Mg4ZnS5 (R3m) (temperature: 300, grain: 20, mass of: Zn, mass: 24.3) was studied in Boltzmann equation in r2SCAN+rVV10, with Zn's mass set to 24.3, where its average lattice thermal conductivity at room temperature for a grain size of 20 nm (BTE, r2SCAN, atomic mass of one element modified) equals 7.79 W/m·K.

HfCu (P4/nmm) was studied in rev-vdW-DF2, where its mass per unit volume equals 12.06 g/cm³, its signed distance to the hull of all other phases (positive above) equals 9 meV atom⁻¹ and its total density of states (TDOS) at EF equals 0.55 per eV per atom.

Within DFT (r2SCAN), a monoclinic Nd3GdAl4O12(12-1) slab (Pm) is found to have a surface energy per unit area of 1.6 J/m².

In the lab, La2ZrS5 (Pnma) shows a density of 5.05 g/cm³. La2ZrS5 (Pnma) was studied in DFT (r2SCAN), where its mass per unit volume equals 4.95 g/cm³, its signed distance to the hull of all other phases (positive above) equals -52 meV atom⁻¹ and its cohesive energy per atom equals 5.84 eV per atom.